## Mo2Ru3Si3Ge2 in P2/m, #10, neutral Si vacancy (V_Si) (next to 2 Ge, 4 Mo, 4 Ru and 4 Si), 30-atom cell
GGA-PBEsol results
DOS near EF (about ±0.4 eV): 0.627 states/eV per atom

## Cd4HgS5(100) slab in Imm2, #44, 8.3 Å film
GGA-PBEsol results
E_vac − E_VBM: 5.9 eV

## Rb2CaThSe4 in P2/m, #10
TASK results
computed largest eigenvalue gap in the neighborhood of the Fermi level: 3.343 eV
computed energy separation between the highest filled and lowest empty states: 3.343 eV

## La2Ni4GeP3 in Cmm2, #35, Se atom occupying a P lattice site (Se_P) (site 3 of 3), 1 in 9
r²SCAN results
DOS near EF (about ±0.4 eV): 0.556 states/eV per atom